We ran DFT (PBEsol) on an isolated sheet of Al3GaSe2S2 (remark: doubtful: it includes the strain energy of another functional's geometry) and found that its mixing energy relative to isostructural Al2SeS and Ga2SeS sheets is 5.733 meV per atom.